Calculated properties

Au5Cu [P4/mmm] | HSE | V/N: 16.7 Å^3/atom
CuPt3 [Pmmm] | r2SCAN-L | V/N: 14.9 Å^3/atom